Calculated properties

Within r2SCAN+rVV10//rev-vdW-DF2, the reaction Zn(C2H5)2* → Zn(C2H5)* + C2H5* on Rh(111) precovered with 15.9 Zn per nm² (1.01 nm² cell) (remark: the same calculation in rev-vdW-DF2 missed its lab check on clean surfaces' barriers; the slab's lower magnetic state isn't used) is found to have an activation energy from the adsorbed reactant of 0.10 eV and a transition-state energy relative to the gas-phase reactant of -0.62 eV.
Within r2SCAN+rVV10//rev-vdW-DF2, the elementary step CHCC* → CH* + C2* on the Al-terminated D0₂₃-ZrAl<sub>3</sub>(110) slab (remark: the same calculation in rev-vdW-DF2 missed its lab check) is found to have an activation energy from the adsorbed reactant of 1.61 eV.